ordered CaPbSb0.5P0.5As (P1, no. 1) was studied in r2SCAN, where its formation energy per atom equals -0.46 eV/atom.